| compound | system | method | remark | result |
|---|---|---|---|---|
| interstitial molecular H2 in low-density amorphous InGaZnO4 (ρ = 4.75 g/cm³) | void-adjacent sites (mean), Fermi energy at the CB minimum, w.r.t. H2 gas | HISS | a learned potential made the glass; not checked against measurements | energy to form the defect with net charge 0 and H2 intact -0.10 eV |
| otherwise clean Si(001)-2×1 | loss peak (mostly the Ge-H stretch of GeH bonded to three Si) in the infrared difference spectrum (after less before, reacting groups only, field normal to the surface, 20 cm-1 line width) of the step H* + H* → H2(g) (at neighbouring atoms of two dimers in one row (Si-H and Ge-H)), 2.4 nm² cell | r2SCAN+rVV10 | not checked against measurements; this method's intensities are noisy on Si and Ge, and weak ones by twofold or more; the product may have lower forms | integrated IR intensity of a single line as high as the loss peak, per cell 23 km/mol |